Formula & Symmetry & Case & Method & Remark & Result \\
\hline
zinc-blende gallium phosphide & F$\bar{4}$3m & Ru incorporated on the Ga sublattice, charge -1, spin 1, about C3v symmetry, nucleus: P with 1 Ru at 2.30 Å and 3 Ga at 2.33 to 2.37 Å, 2.3 Å from the atom with the most spin, mean of 3 alike & PBEsol on HSE06 geometries & the ground state is unsure & atomic spin population (Voronoi partitioning) 0.133 electrons \\
hydroxylated α-Al$_{2}$O$_{3}$(0001) slab carrying 15.3 bridging OH groups per square nanometer of surface & - & C atom (in a molecule with no bond to the surface; bonded to 2 H and 2 C; one of 2 alike) of intact adsorbed 3-hexyne, adsorption density 0.73 nm⁻² & r2SCAN+rVV10 & - & minimum C–H bond length 1.09 Å; longest C–H bond 1.10 Å; minimum bond distance r$_{min}$(C–C) 1.45 Å; C-C bond length (max) 1.53 Å; vertical position with respect to the top non-H surface atom prior to adsorption 3.0 Å \\
amorphous In-Zn-O with In:Zn = 1:5 & - & Zn atom (bonded to 5 O; 3.46 Å from the defect) at interstitial H (charge -1; as H on metal; nearest metals Zn at 1.7 Å, Zn at 1.7 Å, Zn at 1.7 Å, Zn at 3.3 Å and Zn at 3.4 Å) & r²SCAN & such values missed their lab check; a learned potential made the glass; usually not the lowest form at this charge & ⁶⁷Zn NQCC (C_Q) -13.0 MHz; EFG tensor asymmetry 0.79 \\
reaction 2 MoOCl4(g) + 2 SiH4(g) → MoSi2(s) + MoO2Cl2(g) + 3 Cl2(g) + 4 H2(g) & - & - & RPBE//rev-vdW-DF2 & this method missed its lab check, putting depositions too far uphill & ΔE$_{elec}$ of reaction 4.65 eV; Gibbs reaction energy at 200 °C, all gases at 1 bar each 2.30 eV; Gibbs reaction energy at 300 °C, all gases at 1 bar each 1.85 eV; Gibbs reaction energy at 400 °C, all gases at 1 bar each 1.40 eV \\
beta-silicon nitride & P6$_{3}$/m & complex formed by C incorporated on the Si sublattice and Al incorporated on the Si sublattice, lowest-energy configuration for each charge state & HSE & not checked against measurements & V$_{rel}$ (q = 0) -0.2 Å³ \\
an O vacancy near the interface of SiO2 on Si(110) & - & 2.6 Å into the amorphous SiO2 from interface 1, total charge 0, reaction: Si-Si + a free H atom → Si• + H-Si, or a bridge of H & r²SCAN & one path at one site in one model; not checked against measurements & E$_{initial}$ (ref. neutral site + isolated H atom) 0.05 eV; final-state energy relative to the neutral site and a free H atom -1.10 eV \\
amorphous Ga-Zn-O with Ga:Zn = 2:1 & - & O atom (bonded to 2 Ga and 1 Zn at 1.83 to 1.96 Å) (the lower in coupling of 2 such), pristine structure from quench run 8 & HSE06 on r2SCAN geometries & such values missed their lab check; a learned potential made the glass & ¹⁷O quadrupole coupling C_Q (eQV_zz/h) -4.94 MHz \\
gaseous MoCl5(hmds) & - & name: (bis(trimethylsilyl)amido)pentachloromolybdenum & ωB97M-V//ωB97X-D3(BJ) & not checked against measurements & vertical IE 9.65 eV \\